Simulation summary

CdCN2 (R-3m) by r²SCAN → median energy of the optical transitions 7.462 eV
TlAgS (P4/nmm) by HSE → median energy of the optical transitions 4.423 eV
chalcopyrite CuBS2 by GW (G0W0@r2SCAN) → median energy of the optical transitions 6.558 eV
Mg3ZnS4 (P-43m) by PBEsol+D3 → median energy of the optical transitions 6.653 eV
MgTe (Fm-3m) by HSE → median energy of the optical transitions 5.109 eV
BaMg2Sb2 (I4/mmm) by r2SCAN+D3(BJ) → median energy of the optical transitions 3.556 eV
BaCaMg4Sb4 (Cmmm), 1/1 superlattice by PBE0 → median energy of the optical transitions 4.114 eV
ZrSnSi2O8 (I-4), 1 + 1 superlattice by GGA-PBEsol → median energy of the optical transitions 9.258 eV